r²SCAN+rVV10 run on monoclinic (P21/c) HfO2 with Y on 12.5% of the cation sites and compensating vacancies on 3.12% of the O sites, with the dopants filling adjacent cation planes in turn, normal to the polar phase's b axis, stress-free, Hf28Y4O62 cell finished: smallest of the three pseudocubic lattice parameters = 5.144 angstrom, intermediate pseudo-cubic cell parameter = 5.204 angstrom, longest pseudocubic axis = 5.277 angstrom
PBE0-D3(BJ)//ωB97X-D3(BJ) run on gas-phase dissociative electron attachment e⁻ + Y(OH)(OiPr)2 → Y(OH)(OiPr) + OiPr⁻ (remark: not checked against measurements) finished: thermochemical reaction threshold ΔE(0 K) = 2.96 eV
r²SCAN run on ordered Sc₀.₁₂₅Al₀.₈₇₅N [Cm], Al-site Li, chemically ordered alloy, 2a site, 4 N neighbors, mean bond length 1.91 Å (remark: the spin is unsure) finished: number of unpaired electrons in the +2 charge state = 2, number of unpaired electrons in the +1 charge state = 1
DD-RSH-CAM run on rhombohedral AlLaO₃, Mo interstitial defect (remark: a lower state may be missing; a charge may not be stable; this method missed its lab check) finished: minimum stable charge state = -2 e
GGA-PBEsol run on bare β-Si3N4(0001), band of the antisymmetric C-H stretch of CH3 bonded to N (the 3rd highest in wavenumber of 3 such; one mode per cell) at the reacting site after the step SiMe3(NMe2) → SiMe3* + NMe2*, 1.5 nm² cell (remark: not checked against measurements; the product may have lower forms) finished: infrared intensity I⊥ (per cell, field perpendicular to the surface plane) = 4.4 km/mol
r²SCAN+rVV10 run on Sc₂O₃ in the amorphous state, one N2 molecule, min.-energy site, 1 cell, d(center–nearest atom) = 2.19 Å in pristine glass, min. contact d(N···O) = 2.36 Å (remark: not checked against measurements; a learned potential made the glass; bonds of the glass change; for the intact gas, which may also react with the glass) finished: ΔE_sol (free gas → dissolved state, negative if exothermic) = 0.99 eV, zero-point correction to the dissolution energy = 0.07 eV
harmonic transition-state theory on r²SCAN+rVV10//rev-vdW-DF2 run on Si₃H₈* dissociation into SiH₃SiHSiH₃* and H* on the Si-terminated (112) surface of tetragonal WSi₂ with 6.4 preadsorbed Br atoms per nm², 1.24 nm² surface supercell (remark: the same calculation in rev-vdW-DF2 missed its lab check on clean surfaces' barriers; the surface itself rearranges; the layer has a lower arrangement that the search missed; the layer rearranges into a higher form than its reference, and a lower one may exist) finished: log10 of the forward rate coefficient in s⁻¹ at 200 °C = 1.2, log10 of the forward rate coefficient in s⁻¹ at 300 °C = 2.9, log10 of the forward rate coefficient in s⁻¹ at 400 °C = 4.1
HSE06 run on N_O centre near the interface of Al₂SiO₅-capped GaN(0001), 0.8 Å into the amorphous Al2SiO5 from interface 1, the Ga face, (0001), of GaN against Al2SiO5, at a site bonded to 2 Al + 1 Ga, Fermi level at the VBM of GaN, against N2 molecules and O2 molecules (remark: one site in one model; not converged with the cell's size; not checked against measurements) finished: formation energy of the +3 charge state = 2.68 eV, formation energy of the +2 charge state = 2.46 eV, formation energy of the +1 charge state = 4.19 eV
PBE0-D3(BJ)/SMD//B3LYP-D4 run on aqueous Si–H oxidation of Si(OH)₃-H with H₂SO₅ as the oxidant, multi-step oxidation pathway, 3 extra explicit waters, 1 mol L⁻¹ pre-associated etchant (remark: this method missed its lab check) finished: free energy of the pre-reaction complex with respect to the isolated reactants at 25 °C = 10.6 kJ/mol, Gibbs free energy of the first transition state (Si-O bond formation and 2 H transfers) relative to the separated reactants at 25 °C = 52.9 kJ/mol, Gibbs free energy change for forming the intermediate adduct from the separated reactants at 25 °C = 47.5 kJ/mol, free energy of the second transition state with respect to the isolated reactants, H–O bond making, Si–H bond breaking, O–O bond breaking and 2 H transfers, 25 °C = 77.4 kJ/mol, product-complex free energy at 25 °C, referenced to the free reactants = -445.4 kJ/mol
r²SCAN+rVV10 run on OH/H₂O-terminated AlN(0001) (3:1, one adsorbate on each top Al atom), Si atom (bonded to 2 H and 2 Cl, and to O of the surface) of intact adsorbed SiH2Cl2, θ = 1.00 nm⁻² (remark: the slab has an unscreened polarization field; the surface is metastable, as it has a lower form; at best metastable, as a reacted form is lower; a bond of the surface opens) finished: shortest Si–H bond length = 1.49 angstrom, longest Si–H bond length = 1.50 angstrom, shortest Si–Cl bond length = 2.26 angstrom, longest Si–Cl bond length = 2.28 angstrom, d(Si–O_surf) = 1.63 angstrom, z − z(top heavy atom of the adsorbate-free surface) = 1.6 angstrom
RPBE run on yttrium at the coincidence-lattice interface of copper (111) with the (0001) face of β-phase Si₃N₄, interfacial solute density of one atom per 0.50 nm², 9:1 surface cells in coincidence at 0°, Si₃N₄ side strained by -0.3% and -0.3% (remark: the same calculation in r2SCAN missed its lab check; an idealized interface, with no sites tried inside the Si3N4; the conductor would break within itself first; the fracture surfaces are metastable; includes a transfer of charge that parted faces wouldn't have) finished: Rice-Wang change in cleavage work per impurity atom (negative when embrittling), impurity left on the Si₃N₄ side of the cleaved interface = -0.67 eV
HSE06+D3(BJ) run on interstitial hydrogen close to the interface of a-SiO₂ on 1L MoS₂, interface 2, 0.4 Å deep in monolayer MoS₂, binds 1 O when in charge state +1 and 1 S when in charge state -1 (remark: one site in one model; this method missed its lab check) finished: isotropic 95Mo hyperfine parameter at the most spin-polarized atom in charge state 0 = 42.0 MHz